Crystal & Space group & System & Functional & Remark & Result & measured \\
\hline
(111)-oriented beta-lead difluoride surface & - & thickness t = 13.8 Å & GGA-PBE & doubtful & average distance from each atom to its closest neighbor 2.487 Å; slab thickness between the outermost nuclei 11.61 Å; min. internuclear distance 2.447 Å & - \\
AsGa$_2$InLi$_2$ & P3m1, trigonal & Ge atom occupying a Ga lattice site (next to 1 As, 3 In and 3 Li), 1/12 substitution & GGA-PBEsol & - & a 4.409 Å; cell length c 6.821 Å; average bond length at the dopant site (7 nearest neighbors) 2.726 Å; relative variation of the volume per atom 0.100 % & - \\
scotlandite (lead sulphite) & - & - & GGA-PBE & - & ΔH$_f$ -1.31 eV/atom & PbSO3 (phase not stated): formation enthalpy -669.9 kJ/mol (298 K) \\
AgAu$_2$ & Immm, orthorhombic & - & GGA-PBEsol & - & volume per atom 16.8 Å³/atom & - \\
In$_2$Pt & - & thin (111)-oriented layer, around 15 angstroms thick, outermost indium swapped out for tin & GGA-PBE & - & density of states N(E) averaged over approximately E$_F$ ± 0.2 eV 0.455 states/eV per atom & - \\
hcp Hf & P63/mmc & (10-10) surface, 10.9 Å film & GGA-PBEsol & - & average distance from each atom to its closest neighbor 3.052 Å; slab thickness between the outermost nuclei 8.907 Å; min. internuclear distance 3.045 Å & - \\
AsBa$_2$Br$_2$K & Amm2, orthorhombic & Ca atom occupying a Ba lattice site, 1/8 substitution & GGA-PBE & - & a 12.54 Å; b 4.605 Å; cell length c 7.976 Å; average bond length at the dopant site (7 nearest neighbors) 3.352 Å; relative variation of the volume per atom -2.141 % & - \\
CsRbCu2O4 & Amm2 & (010) surface, 12.7 Å film & GGA-PBEsol & - & EA 3.28 eV & - \\
CoFe$_4$Ni$_5$Ru$_2$ & I4mm, tetragonal & - & GGA-PBE & - & density of states N(E) averaged over approximately E$_F$ ± 0.4 eV 0.939 states/eV per atom; near-E$_F$ spin polarization -20.46 %; largest atomic spin magnetic moment 2.782 μ_B & - \\
Ti2CN & Pmm2 & - & DFT-LDA & doubtful & density of states N(E) averaged over approximately E$_F$ ± 0.4 eV 0.664 states/eV per atom & - \\
(100)-oriented Ag$_2$CuIn surface & I-4m2, tetragonal & thickness t = 8.1 Å & PBE+D3 & doubtful & density of states N(E) averaged over approximately E$_F$ ± 0.2 eV 0.318 states/eV per atom & - \\
Fe3Rh3SiGe2 & P-6 & - & GGA-PBEsol & - & net magnetization 0.93 μB per atom & - \\